2H-copper(I) ferrite / r2SCAN+U and HSE06 / total (electronic + ionic) dielectric constant: 13.6